Sc2Te3 (space group Immm, No. 71) by r2SCAN+rVV10 → formation energy -1.4 eV/atom
Ba3Mg3Ag8 (space group Immm, No. 71) by r2SCAN meta-GGA → interband ε2 (3 eV) 4.3, interband ε2 (5 eV) 3.7